Calculated properties

| Formula | Space group | Case | Theory | Remark | Result |
|---|---|---|---|---|---|
| monoclinic hafnium(IV) oxide | #14 | substitutional Sc impurity at the Hf site neighboring a substitutional S impurity at the O site, ground-state structure at each charge state q | HSE06 | not checked against measurements | lowest principal value of the defect elastic dipole, q = +3, Fermi energy at the valence-band maximum (expansion positive) 4.9 eV; intermediate principal value of the elastic dipole tensor (positive = expansive) for charge state +3, Fermi level at the VBM 9.6 eV; largest elastic dipole eigenvalue at charge +3, Fermi energy at the valence-band maximum (positive if the lattice expands) 19.7 eV |
| alpha-quartz SiO2 | P3221 | As on Si's site next to C on O's site, in its lowest form at each charge | r²SCAN | not checked against measurements | lowest principal value of the defect elastic dipole, q = -1, Fermi energy at the valence-band maximum (expansion positive) -2.7 eV; intermediate principal value of the elastic dipole tensor (positive = expansive) for charge state -1, Fermi level at the VBM 7.6 eV; largest elastic dipole eigenvalue at charge -1, Fermi energy at the valence-band maximum (positive if the lattice expands) 17.9 eV |
| rutile GeO2 | P42/mnm | Ga on Ge's site next to Ga on Ge's site, in its lowest form at each charge | HSEsol | the supercell may bias an open shell's anisotropy; not checked against measurements | lowest principal value of the defect elastic dipole, q = -1, Fermi energy at the valence-band maximum (expansion positive) 5.9 eV; intermediate principal value of the elastic dipole tensor (positive = expansive) for charge state -1, Fermi level at the VBM 12.8 eV; largest elastic dipole eigenvalue at charge -1, Fermi energy at the valence-band maximum (positive if the lattice expands) 14.0 eV |
| wurtzite GaN | P63mc | As on N's site next to P on N's site, in its lowest form at each charge | DD-r²SCAN | not checked against measurements | lowest principal value of the defect elastic dipole, q = +2, Fermi energy at the valence-band maximum (expansion positive) 21.6 eV; intermediate principal value of the elastic dipole tensor (positive = expansive) for charge state +2, Fermi level at the VBM 44.4 eV; largest elastic dipole eigenvalue at charge +2, Fermi energy at the valence-band maximum (positive if the lattice expands) 48.1 eV |
| 4H-carborundum | #186 | C interstitial neighboring a substitutional Al impurity at the Si site, ground-state structure at each charge state q | r²SCAN | not checked against measurements | P_min (q = 0), lowest principal value of the elastic dipole tensor Pij (P > 0 for expansion) 11.6 eV; intermediate principal elastic dipole component, charge 0 (sign convention: positive = expansive) 14.2 eV; largest principal value of the elastic dipole tensor in charge state 0 (positive for lattice expansion) 34.0 eV |
| cubic yttrium sesquioxide | - | vacancy on the O sublattice neighboring a substitutional Ca impurity at the Y site, ground-state structure at each charge state q | r²SCAN | not checked against measurements | lowest principal value of the defect elastic dipole, q = +1, Fermi energy at the valence-band maximum (expansion positive) 1.6 eV; intermediate principal value of the elastic dipole tensor (positive = expansive) for charge state +1, Fermi level at the VBM 3.0 eV; largest elastic dipole eigenvalue at charge +1, Fermi energy at the valence-band maximum (positive if the lattice expands) 4.9 eV |
| zircon (ZrSiO4) | - | As interstitial defect, minimum-energy geometry along the jump path | r²SCAN | a rival form or path lies close; not checked against measurements | lowest principal value of the defect elastic dipole, q = +3, Fermi energy at the valence-band maximum (expansion positive) 12.0 eV; intermediate principal value of the elastic dipole tensor (positive = expansive) for charge state +3, Fermi level at the VBM 24.9 eV; largest elastic dipole eigenvalue at charge +3, Fermi energy at the valence-band maximum (positive if the lattice expands) 31.0 eV |
| gallium monoarsenide | - | Mn interstitial defect, minimum-energy geometry along the jump path | HSE06 | a rival form or path lies close; the same calculation in r2SCAN missed its lab check | lowest principal value of the defect elastic dipole, q = +1, Fermi energy at the valence-band maximum (expansion positive) 5.2 eV; intermediate principal value of the elastic dipole tensor (positive = expansive) for charge state +1, Fermi level at the VBM 7.6 eV; largest elastic dipole eigenvalue at charge +1, Fermi energy at the valence-band maximum (positive if the lattice expands) 10.6 eV |